Within GGA-PBE, a SnMgAs2(11-20) slab (R3m) (4.3 Å slab) is found to have a mean distance to the closest neighbouring atom of 2.555 Å, a vertical distance between the film's topmost and bottommost nuclei of 3.006 Å and a minimum nearest-neighbour distance of 2.531 Å.
a BTaO4(110) slab (I41/amd) (8.8 Å slab) was studied in GGA-PBEsol, where its mean distance to the closest neighbouring atom equals 1.573 Å, its vertical distance between the film's topmost and bottommost nuclei equals 8.392 Å and its minimum nearest-neighbour distance equals 1.459 Å.
The (11-20) surface of CdHgSSe (P3m1) (8.6 Å film) was studied in GGA-PBE, where its mean distance to the closest neighbouring atom equals 2.558 Å, its vertical distance between the film's topmost and bottommost nuclei equals 7.078 Å and its minimum nearest-neighbour distance equals 2.480 Å.
Within GGA-PBEsol, a (001) surface slab of CaCl2 (around 10 angstroms thick, outermost calcium swapped out for strontium) is found to have a mean distance to the closest neighbouring atom of 2.712 Å, a vertical distance between the top and bottom atoms of 8.557 Å and a distance from a substituted site to the nearest host atom in the film of 2.745 Å.
Within r²SCAN, an AuCu3-type In3Y(111) slab (Pm-3m) (5.3 Å slab) is found to have a mean distance to the closest neighbouring atom of 3.039 Å, a vertical distance between the film's topmost and bottommost nuclei of 2.902 Å and a minimum nearest-neighbour distance of 3.012 Å.
Within PBE+D3(BJ), a two-dimensional (2D) nanosheet of BO2N (Pmm2) (1 ML) is found to have a mean distance to the closest neighbouring atom of 1.441 Å, a vertical distance between the top and bottom atoms of 2.633 Å, a unit-cell edge length a of 2.347 Å and a b-axis length of 2.772 Å.
Within GGA-PBEsol, the (110) surface of zinc-blende AlP (F-43m) (9.7 Å film) is found to have a mean distance to the closest neighbouring atom of 2.343 Å, a vertical distance between the film's topmost and bottommost nuclei of 8.101 Å and a minimum nearest-neighbour distance of 2.320 Å.
Within GGA-PBE, a GaInBAs3(11-20) slab (P3m1) (5.9 Å slab) is found to have a mean distance to the closest neighbouring atom of 2.303 Å, a vertical distance between the film's topmost and bottommost nuclei of 4.807 Å and a minimum nearest-neighbour distance of 2.035 Å.
a rock-salt NaBr(001) slab (Fm-3m) (8.9 Å slab) was studied in GGA-PBEsol, where its mean distance to the closest neighbouring atom equals 2.934 Å, its vertical distance between the film's topmost and bottommost nuclei equals 6.019 Å and its minimum nearest-neighbour distance equals 2.899 Å.
Within GGA-PBE, the (110) surface of Al2MnCu (P4/mmm) (6.0 Å film) is found to have a mean distance to the closest neighbouring atom of 2.577 Å, a vertical distance between the film's topmost and bottommost nuclei of 4.138 Å and a minimum nearest-neighbour distance of 2.563 Å.
Within PBE+D3(BJ), a sheet of TiPI (P3m1) (3 layers) is found to have a mean distance to the closest neighbouring atom of 2.561 Å, a vertical distance between the top and bottom atoms of 15.21 Å and an average interlayer spacing of 6.050 Å.
Within GGA-PBE, an Al4GeO8(001) slab (C2/m) (22.8 Å slab) is found to have a mean distance to the closest neighbouring atom of 1.805 Å, a vertical distance between the film's topmost and bottommost nuclei of 22.06 Å and a minimum nearest-neighbour distance of 1.725 Å.
Within GGA-PBEsol, an AlIn2As2Sb(11-20) slab (P3m1) (4.3 Å slab) is found to have a mean distance to the closest neighbouring atom of 2.541 Å, a vertical distance between the film's topmost and bottommost nuclei of 3.231 Å and a minimum nearest-neighbour distance of 2.409 Å.
Within GGA-PBEsol, a Zr3CN2(10-10) slab (P-3m1) (5.6 Å slab) is found to have a mean distance to the closest neighbouring atom of 2.079 Å, a vertical distance between the film's topmost and bottommost nuclei of 4.229 Å and a minimum nearest-neighbour distance of 2.030 Å.
a ZrHf3N4(100) slab (Imm2) (6.3 Å slab) was studied in GGA-PBE, where its mean distance to the closest neighbouring atom equals 2.142 Å, its vertical distance between the film's topmost and bottommost nuclei equals 4.721 Å and its minimum nearest-neighbour distance equals 2.063 Å.
Within GGA-PBEsol, a NiPtLaSi2(100) slab (I4mm) (4.2 Å slab) is found to have a mean distance to the closest neighbouring atom of 2.469 Å, a vertical distance between the film's topmost and bottommost nuclei of 2.143 Å and a minimum nearest-neighbour distance of 2.253 Å.
Within GGA-PBEsol, a FeSi-type ReSi(001) slab (4.8 Å slab) is found to have a mean distance to the closest neighbouring atom of 2.401 Å, a vertical distance between the film's topmost and bottommost nuclei of 3.044 Å and a minimum nearest-neighbour distance of 2.401 Å.
The (100) surface of Pb6S3SeTe2 (C2/m) (13.2 Å film) was studied in GGA-PBE, where its mean distance to the closest neighbouring atom equals 2.895 Å, its vertical distance between the film's topmost and bottommost nuclei equals 11.47 Å and its minimum nearest-neighbour distance equals 2.792 Å.
Within PBE+D3(BJ), a two-dimensional (2D) nanosheet of In2SeS (Cm) (1 ML) is found to have a mean distance to the closest neighbouring atom of 2.583 Å, a vertical distance between the top and bottom atoms of 5.455 Å, a unit-cell edge length a of 3.954 Å and a b-axis length of 13.67 Å.
Within rev-vdW-DF2, a two-dimensional (2D) nanosheet of CdI2-type MgCl2 (number of layers: 3) is found to have a mean distance to the closest neighbouring atom of 2.507 Å, a vertical distance between the top and bottom atoms of 14.43 Å and an average interlayer spacing of 5.839 Å.
Within rev-vdW-DF2, a two-dimensional (2D) nanosheet of SnGeSb4Te8 (C2/m) (1 ML) is found to have a mean distance to the closest neighbouring atom of 3.018 Å, a vertical distance between the top and bottom atoms of 11.07 Å, a unit-cell edge length a of 4.300 Å and a b-axis length of 7.466 Å.
Within r²SCAN, a rhombohedral In2O3(0001) slab (7.4 Å slab) is found to have a mean distance to the closest neighbouring atom of 2.067 Å, a vertical distance between the film's topmost and bottommost nuclei of 4.950 Å and a minimum nearest-neighbour distance of 1.990 Å.
The (110) surface of rock-salt PbTe (Fm-3m) (9.3 Å film) was studied in GGA-PBE, where its mean distance to the closest neighbouring atom equals 3.079 Å, its vertical distance between the film's topmost and bottommost nuclei equals 7.271 Å and its minimum nearest-neighbour distance equals 3.070 Å.
a NiPtSi2(010) slab (Pmc21) (11.6 Å slab) was studied in GGA-PBEsol, where its mean distance to the closest neighbouring atom equals 2.312 Å, its vertical distance between the film's topmost and bottommost nuclei equals 10.25 Å and its minimum nearest-neighbour distance equals 2.262 Å.